According to DFT-HSE06, AlGaN2Y6 (space group Fm-3m, #225) has a DOS near EF (about ±0.4 eV) of 0.338 states/eV per atom, a shear modulus (VRH average) of 73.22 GPa, a polycrystalline Young's modulus (Hill) of 174.6 GPa, a highest Γ-point phonon frequency of the simulation cell of 440.1 cm⁻¹, an enthalpy of mixing ΔH_mix from the Pm-3m end members Y3GaN and Y3AlN of 0.213 meV atom⁻¹ and a Poisson's ratio (Voigt–Reuss–Hill average) of 0.192.